Computed values

Cu$_6$Mn$_9$O$_{20}$ (#2), element: O by DFT (r2SCAN) -> average screening contribution to the O 1s shift 0.21 eV
VMo$_2$O$_6$ (#136) by DFT (r2SCAN) -> average screening contribution to the O 1s shift 0.30 eV
Magnéli phase V$_6$O$_{11}$ by DFT (r2SCAN) -> average screening contribution to the O 1s shift 0.27 eV
Mg4VO5 (C2/m), element: O by DFT (r2SCAN) -> average screening contribution to the O 1s shift 2.17 eV